* InGaZnO4 [P2/m], Ga on Zn's site next to a vacancy of Zn, with its cations ordered, net spin 1 μB at charge 0 and 0 μB at charge -1: DD-r2SCAN (remark: one charge is never the lowest (negative U)) E(0/1−) - E_VBM 1.50 eV, E_CBM - E(0/1−) 2.58 eV
* As2Se3 [C2/m, no. 12], Cd_As defect, Wyckoff letter i, multiplicity 4, bonded to 6 Se, mean bond length 2.68 Å: DFT-HSE06 shortest Cd–Se separation, defect charge -1 2.74 Å, off-center displacement of Cd (charge state -1) 0.09 Å